Computed values

When the gas-phase reaction PbH2 → PbH + H is calculated with a collision-limit estimate on CCSD(T)//PBE0-D3(BJ) (remark: not checked against measurements; spin-orbit coupling is treated only roughly), the log10 of the upper-bound first-order rate constant (s⁻¹) in the high-pressure limit at 200 °C is -7.5, the log10 of the upper-bound first-order rate constant (s⁻¹) in the high-pressure limit at 300 °C is -3.4 and the log10 of the upper-bound first-order rate constant (s⁻¹) in the high-pressure limit at 400 °C is -0.6.

When GeH4 on clean β-Ga2O3(010) (coverage 0.73 per nm², intact) is calculated with r2SCAN+rVV10 (remark: not checked against measurements; the surface is metastable, as it has a lower form; at best metastable, as a reacted form is lower in r2SCAN+rVV10), the adsorption energy, defined as E(adsorbate/surface) − E(surface) − E(free adsorbate) is -0.73 eV.